Calculated properties

When Bi₂Ba₄O₉ in P321, trigonal is calculated with PBE, the E_form is -1.93 eV per atom. We ran rev-vdW-DF2 on SnNaP in P6₃mc, hexagonal and found that its E_form is -0.34 eV per atom. We ran PBE on Ni3PdS4 in P42/m and found that its E_form is -0.36 eV per atom. We ran r2SCAN+U on MnCo₂NiO₆ in R3, rhombohedral and found that its E_form is -1.38 eV per atom. We ran PBE on HfLiKF₆ in P4₂/mmc, tetragonal and found that its E_form is -3.41 eV per atom. We ran PBE on IrSi₃BP₄ in P1, triclinic and found that its E_form is -0.45 eV per atom. When TlAuI2 in C2/m is calculated with HSE06, the E_form is -0.43 eV per atom. When MoNiAgF₆ in R3, rhombohedral is calculated with r2SCAN+U, the E_form is -2.25 eV per atom. When Cr₂CuSe₄ in P-3m1, trigonal is calculated with r2SCAN, the E_form is -0.60 eV per atom. We ran r2SCAN on Mg2AlCr3Te8 in P-4m2 and found that its E_form is -0.46 eV per atom. We ran r2SCAN on Na2TeO3 in P63 and found that its E_form is -1.57 eV per atom. In the lab, Na2TeO3 (P21/c) shows a formation enthalpy of -1003 kJ/mol. When LaWN3 in C2/c is calculated with r2SCAN, the E_form is -1.19 eV per atom. We ran PBE on EuMgPd in Pnma and found that its E_form is -0.63 eV per atom. We ran r2SCAN+rVV10 on LuAuSe2 in P2/c and found that its E_form is -1.23 eV per atom. When NiNaGe in P2₁3, cubic is calculated with r2SCAN, the E_form is -0.03 eV per atom. We ran r2SCAN+rVV10 on SrPtAs in P63/mmc and found that its E_form is -1.13 eV per atom. We ran PBE on LiRhSn4 in I4/mcm and found that its E_form is -0.35 eV per atom. We ran PBE on ZnLa₂BaS₅ in I4/mcm, tetragonal and found that its E_form is -1.89 eV per atom. When GaPtSr in Pnma, orthorhombic is calculated with r2SCAN, the E_form is -0.87 eV per atom. When MnSrO₂ in P3₁21, trigonal is calculated with r2SCAN+U, the E_form is -2.47 eV per atom. When HfAgRbTe₃ in Cmcm, orthorhombic is calculated with r2SCAN+rVV10, the E_form is -0.87 eV per atom. When Fe₂KCsS₄ in P2/c, monoclinic is calculated with r2SCAN, the E_form is -1.06 eV per atom. We ran r2SCAN on V₃TaP₄ in P-3m1, trigonal and found that its E_form is -0.89 eV per atom. We ran r2SCAN+rVV10 on RhTeCl in P2/m and found that its E_form is -0.44 eV per atom. When NbIBr₂Cl in P-1, triclinic is calculated with r2SCAN, the E_form is -1.06 eV per atom. We ran r2SCAN on Pt₂RhBa₃As₃ in P-62m, hexagonal and found that its E_form is -1.04 eV per atom. When PdMgTl₂F₆ in I4/mmm, tetragonal is calculated with r2SCAN+rVV10, the E_form is -2.35 eV per atom. We ran r2SCAN on tetragonal Ti₂BiKO₆ in P4mm, tetragonal and found that its E_form is -2.62 eV per atom. When FeTiSi in P-62m, hexagonal is calculated with r2SCAN, the E_form is -0.65 eV per atom. We ran r2SCAN on TaLaKCsO₅ in P4/nmm, tetragonal and found that its E_form is -2.96 eV per atom. When Li3AlS3 in C2 is calculated with r2SCAN+rVV10, the E_form is -1.44 eV per atom. When UBC (uranium boron carbide) in Cmcm, orthorhombic is calculated with r2SCAN, the E_form is -0.52 eV per atom.